{"formula": "ZrAl2Si", "sg": "No. 139", "xc": "PBEsol", "elastic Debye temperature [K]": 558.7}
{"formula": "LiTiSi2O6", "sg": "C2/c", "case": "(001) surface, 5.0 Å film", "xc": "r²SCAN", "net magnetic moment [μB/atom]": 0.10}
{"formula": "YFe6Si6", "sg": "No. 191", "xc": "PBEsol", "remark": "without LO-TO splitting", "highest zone-center phonon frequency [cm-1]": 520}
{"formula": "TiCu2Ga", "sg": "No. 225", "xc": "r²SCAN", "lattice constant a [Å]": 5.963}
{"formula": "TaW4Ir5", "sg": "P4/mmm", "case": "neutral Ta vacancy, 40-atom cell", "xc": "r2SCAN+SOC", "density of states within about 0.4 eV of the Fermi level [states/eV per atom]": 0.551}
{"formula": "Ni3Cu", "sg": "P4/mmm", "xc": "LDA", "density of states within about 0.2 eV of the Fermi level [states/eV per atom]": 1.424, "mean Fermi velocity [10⁵ m/s]": 2.155, "spin polarisation near the Fermi level [%]": -70.42, "largest spin moment on one atom [μB]": 0.575}
{"formula": "(110) Cs2TcBr6 surface", "sg": "No. 225", "case": "3.7 Å film", "xc": "MACE-MPA-0 (machine-learned potential)", "surface energy [J/m2]": 0.11}
{"formula": "MgPtCu4", "sg": "No. 216", "case": "neutral Cu vacancy, 24-atom cell", "xc": "HSE12", "density of states within about 0.4 eV of the Fermi level [states/eV per atom]": 0.247}
{"formula": "MoCr2", "sg": "P63/mmc", "case": "(10-10) surface, 12.4 Å film", "xc": "PBEsol", "work function [eV]": 4.56}
{"formula": "ZrV2", "sg": "P63/mmc", "case": "Mo substituting for V (site 2 of 2), 1 in 24", "xc": "PBEsol", "substitution energy [eV]": -0.50}
{"formula": "Ti5In2Bi", "sg": "I4/mmm", "case": "(100) surface, 6.3 Å film", "xc": "PBEsol", "density of states within about 0.2 eV of the Fermi level [states/eV per atom]": 1.298}
{"formula": "(10-10) ZrNiAl surface", "sg": "No. 189", "case": "5.9 Å film", "xc": "PBEsol", "density of states within about 0.2 eV of the Fermi level [states/eV per atom]": 0.928}
{"formula": "epsilon-InSe", "sg": "P-6m2", "case": "sheet, 1 layer", "xc": "optB88-vdW", "hole mass (harmonic mean over directions) [m_e]": 3.879}
{"formula": "Nb2Ti3C5", "sg": "C2/m", "xc": "SevenNet-l3i5 (machine-learned potential)", "volume [Å³/atom]": 10.7}
{"formula": "HfIrRhSn", "sg": "No. 119", "case": "neutral Sn vacancy, 32-atom cell, from the pure elements", "xc": "PBEsol", "formation energy [eV]": 1.84}
{"formula": "Rb2PtAs2", "sg": "Cmcm", "case": "(100) surface, 9.9 Å film", "xc": "PBEsol", "remark": "doubtful", "work function [eV]": 2.69}
{"formula": "(010) NbFeP surface", "sg": "No. 62", "case": "3.6 Å film", "xc": "LDA", "net magnetic moment [μB/atom]": 0.19}
{"formula": "Pd6Ge2Sb", "sg": "No. 189", "xc": "PBEsol", "remark": "without LO-TO splitting", "highest zone-center phonon frequency [cm-1]": 226}
{"formula": "Bi5S8", "sg": "No. 216", "case": "Se-on-S substitution (3-fold site), 1 in 16", "xc": "r²SCAN", "remark": "doubtful: the cell's symmetry or starting geometry may have kept it from a lower structure", "density of states within about 0.4 eV of the Fermi level [states/eV per atom]": 0.304}
{"formula": "(100) AgCu3 surface", "sg": "No. 129", "case": "4.1 Å film", "xc": "SG4", "density of states within about 0.2 eV of the Fermi level [states/eV per atom]": 0.315}
{"formula": "Sc7Si2Te2", "sg": "No. 44", "case": "In-on-Si substitution, 1 in 6", "xc": "r²SCAN", "substitution energy [eV]": 1.00}
{"formula": "Lu2AuCu", "sg": "No. 26", "xc": "HSE06", "formation energy [eV/atom]": -0.58}
{"formula": "K2TiWN4", "sg": "No. 82", "case": "neutral N vacancy, 40-atom cell, from the pure elements", "xc": "PBEsol", "formation energy [eV]": 3.00}
{"formula": "InSiS3", "sg": "C2/m", "case": "sheet, 2 layers", "xc": "rev-vdW-DF2", "cleavage energy [J/m2]": 0.29}